Ca1 O1 Sr1 Te1 in P4/nmm / r2SCAN + spin-orbit coupling / valence spin splitting 0.00 meV / valence spin splitting coefficient α 0.00 eV Å / conduction spin splitting 0.00 meV / conduction spin splitting coefficient α 0.00 eV Å
Au1 Br3 K4 in Cmmm / r2SCAN + spin-orbit coupling / valence spin splitting 0.00 meV / valence spin splitting coefficient α 0.00 eV Å / conduction spin splitting 0.00 meV / conduction spin splitting coefficient α 0.00 eV Å
C8H4Br2O2 in C2/c / r2SCAN + spin-orbit coupling / valence spin splitting 0.00 meV / valence spin splitting coefficient α 0.00 eV Å / conduction spin splitting 0.00 meV / conduction spin splitting coefficient α 0.00 eV Å
BaHAsO4·H2O in Pbca / r2SCAN + spin-orbit coupling / valence spin splitting 0.00 meV / valence spin splitting coefficient α 0.00 eV Å / conduction spin splitting 0.00 meV / conduction spin splitting coefficient α 0.00 eV Å
K2 O3 Se2 Ti2 in C2/m / r2SCAN + spin-orbit coupling / valence spin splitting 0.00 meV / valence spin splitting coefficient α 0.00 eV Å / conduction spin splitting 0.00 meV / conduction spin splitting coefficient α 0.00 eV Å
Br1 P1 Ra2 in R-3m / r2SCAN + spin-orbit coupling / valence spin splitting 0.00 meV / valence spin splitting coefficient α 0.00 eV Å / conduction spin splitting 0.00 meV / conduction spin splitting coefficient α 0.00 eV Å
Bi1 O11 Sr2 V3 in P-1 / r2SCAN + spin-orbit coupling / valence spin splitting 0.00 meV / valence spin splitting coefficient α 0.00 eV Å / conduction spin splitting 0.00 meV / conduction spin splitting coefficient α 0.00 eV Å
F8 In2 Sr1 Ti1 in P2/m / r2SCAN + spin-orbit coupling / valence spin splitting 0.00 meV / valence spin splitting coefficient α 0.00 eV Å / conduction spin splitting 0.00 meV / conduction spin splitting coefficient α 0.00 eV Å
Bi2 Ni4 Sb2 Zr3 in I-42m / r2SCAN + spin-orbit coupling / valence spin splitting 7 meV / valence spin splitting coefficient α 0.12 eV Å / conduction spin splitting 0.00 meV
Ga1 I1 Se1 in Pca21 / r2SCAN + spin-orbit coupling / valence spin splitting 10 meV / valence spin splitting coefficient α 0.26 eV Å / conduction spin splitting 0.00 meV / conduction spin splitting coefficient α 0.06 eV Å
Cl6 Pb1 Rb1 Y1 in P-31c / r2SCAN + spin-orbit coupling / valence spin splitting 0.00 meV / valence spin splitting coefficient α 0.00 eV Å / conduction spin splitting 0.00 meV / conduction spin splitting coefficient α 0.00 eV Å
Na3 O6 Rh1 Sc2 in C2/m / r2SCAN + spin-orbit coupling / valence spin splitting 0.00 meV / valence spin splitting coefficient α 0.00 eV Å / conduction spin splitting 0.00 meV / conduction spin splitting coefficient α 0.00 eV Å